First-principles data

## cyclo[CH₂CH₂CH₂CH₂CH₂CH]_ads → cyclo[CH₂CH₂CH₂CH₂CHCH]_ads + H_ads at the molybdenum (321) surface
r2SCAN+rVV10//rev-vdW-DF2 results
remark: the same calculation in rev-vdW-DF2 missed its lab check
Ea from the adsorbed reactant: 0.16 eV

## Ru(cyclo-C(CHCH₃)CHCHCHCHCH)* → Ru* + cyclo-C(CHCH₃)CHCHCHCHCH* on Ru(101̄1)
r2SCAN+rVV10//rev-vdW-DF2 results
remark: the same calculation in rev-vdW-DF2 missed its lab check; close to its periodic image, so may depend on the cell's size
Ea from the adsorbed reactant: 1.20 eV

## surface reaction CH₃N(C)CH₂CH₂N(C)CH₂_ads → CH₃N(C)CH₂CH₂NC_ads + CH₂_ads at the Al/Co-terminated (110) surface of CoAl
r2SCAN+rVV10//rev-vdW-DF2 results
remark: the same calculation in rev-vdW-DF2 missed its lab check; the energy of spin polarization is rev-vdW-DF2's; the slab's lower magnetic state isn't used
Ea from the adsorbed reactant: 0.89 eV

## the reaction Ir(acac)(CO)* → Ir(acac)* + CO* on Ir(211), acac: acetylacetonate
optB88-vdW//rev-vdW-DF2 results
remark: the same calculation in rev-vdW-DF2 missed its lab check
Ea from the adsorbed reactant: 0.16 eV

## the reaction HCN* → CH* + N* on Co/Si-terminated CoSi2(110)
RPBE//rev-vdW-DF2 results
Ea from the adsorbed reactant: 1.12 eV
Ea,app (from the gas-phase reactant): 0.34 eV

## elementary step Ti(CH₂)Cl₃* + * → TiCl₃* + CH₂* on Si-terminated TiSi₂(111) in the C54 phase
r2SCAN+rVV10//rev-vdW-DF2 results
remark: the same calculation in rev-vdW-DF2 missed its lab check
Ea from the adsorbed reactant: 0.28 eV

## the reaction RhH(CO)* → RhH* + CO* on Rh(111)
r2SCAN+rVV10//rev-vdW-DF2 results
remark: the same calculation in rev-vdW-DF2 missed its lab check; the slab's lower magnetic state isn't used
Ea from the adsorbed reactant: 0.36 eV

## dissociation of adsorbed CHOH into adsorbed CH and OH on the Si-terminated Mo₅Si₃(110) surface
rev-vdW-DF2 results
remark: this method missed its lab check
Ea from the adsorbed reactant: 0.05 eV

## the reaction cyclo[CH(Si)CHCHCHCH]* → (Cp)* + Si* on Si-terminated Mo3Si(110)
optB88-vdW//rev-vdW-DF2 results
remark: the same calculation in rev-vdW-DF2 missed its lab check
Ea from the adsorbed reactant: 0.32 eV

## CH₂NH₂* → CH₂* + NH₂* step on Si-terminated RhSi(011), MnP prototype, with b < a < c
rev-vdW-DF2 results
remark: this method missed its lab check
Ea from the adsorbed reactant: 0.85 eV

## AlClI₂(ads) → AlClI(ads) + I(ads) on Al-terminated Al₃Ti(110)
rev-vdW-DF2 results
remark: this method missed its lab check
Ea from the adsorbed reactant: 0.05 eV
Ea,app (from the gas-phase reactant): -2.28 eV

## dissociation of adsorbed Ta(CH₃O)₃N to adsorbed Ta(CH₃O)₂N and CH₃O on N-terminated ε-TaN(101̄1)
RPBE//rev-vdW-DF2 results
Ea from the adsorbed reactant: 0.53 eV

## CHCHCHCHCH(ads) → CHCHCHCCH(ads) + H(ads) on Si-terminated TaSi₂(101̄2)
rev-vdW-DF2 results
remark: this method missed its lab check; the surface itself rearranges
Ea from the adsorbed reactant: 0.81 eV

## conversion of Al(N(CH₃)₂)(acac)* to Al(acac)* plus N(CH₃)₂* on a RhAl(110) slab with a mixed Al/Rh top layer, acac: acetylacetonate
optB88-vdW//rev-vdW-DF2 results
remark: the same calculation in rev-vdW-DF2 missed its lab check
Ea from the adsorbed reactant: 1.08 eV

## dissociation of adsorbed NH₂ into adsorbed NH and an adsorbed H atom on Al-terminated γ-TiAl(110)
RPBE//rev-vdW-DF2 results
Ea from the adsorbed reactant: 1.12 eV

## reaction cyclo[CH(SiH2)CHCHCHCH]* → cyclo[CH(SiH)CHCHCHCH]* + H* on Ni/Si-terminated NiSi(010) (axes b < a < c)
rev-vdW-DF2 results
remark: this method missed its lab check
Ea from the adsorbed reactant: 0.29 eV